Calculated properties

[rev-vdW-DF2] step Ru(acac)2(CO)2* → Ru(acac)(CO)2* + acac* on an Ru(10-15) slab carrying 5.9 preadsorbed O per nm², 1.69 nm² cell, acac: acetylacetonate (remark: the layer rearranges into a higher form than its reference, and a lower one may exist; the search may have missed a lower arrangement of the layer; DFT didn't follow the whole path): d(Ru–O) at the transition state for the bond being cleaved = 2.15 Å, absolute value of the transition-state imaginary frequency, frozen slab = 157 cm⁻¹, net Bader charge of the adsorbate at the transition state = -0.89 e, ZPE(TS) − ZPE(reactant state) = -0.07 eV
[rev-vdW-DF2] surface reaction RuO(OH)_ads → RuO_ads + OH_ads at the Al/Ru-terminated (110) surface of RuAl: d(Ru–O) at the transition state for the bond being cleaved = 2.97 Å, absolute value of the transition-state imaginary frequency, frozen slab = 35 cm⁻¹, net Bader charge of the adsorbate at the transition state = -2.02 e, ZPE(TS) − ZPE(reactant state) = -0.03 eV